DFT results

With r2SCAN shifted to the HSE06 gap, we obtain for NaSrAlF6 (space group Pna21) a refractive index at long wavelengths of 1.40, an electronic permittivity of 1.97, a refractive index at 589 nm of 1.41, a birefringence at long wavelengths of 0.006, a birefringence at 589 nm of 0.006 and a Abbe number of 130.

With r2SCAN+rVV10 shifted to the HSE06 gap, we obtain for Y2Se3 (space group C2/m) a refractive index at long wavelengths of 2.52, an electronic permittivity of 6.36, a refractive index at 589 nm of 2.75, a birefringence at long wavelengths of 0.039, a birefringence at 589 nm of 0.045 and an onset of direct absorption at 1 per μm of 2.87 eV.